Simulation summary

Crystal & Case & Theory & Remark & Length of the new Ru-O bond in the product [Å] \\
\hline
SiOCH model surface of methylated a-SiO$_{2}$ (2.8 Si-CH$_{3}$/nm², 1.4 OH/nm²) & reaction O-H* + Ru(dmpd)2 → O-Ru(dmpd)* + Hdmpd (Ru(dmpd)2 = bis(2,4-dimethylpentadienyl)ruthenium), lateral cell area: 1.45 nm² & r2SCAN+rVV10 & one patch of a glass that a learned potential made; the slab may have a lower form & 1.93 \\